First-principles data

crystal & symmetry & method & V/N [Å3/atom] \\
\hline
Zn$_{3}$V$_{2}$O$_{8}$ & P$\bar{1}$ & DFT-r2SCAN & 12.3 \\
Na$_{2}$ThAs$_{2}$ & P$\bar{3}$m1 & DFT-HSE06 & 26.3 \\
Mg$_{2}$Zn$_{4}$Se$_{3}$Te$_{3}$ & P3m1 & DFT-r2SCAN & 27.0 \\
ScZrGe & P4/nmm & r2SCAN+D3(BJ)-ATM & 20.6 \\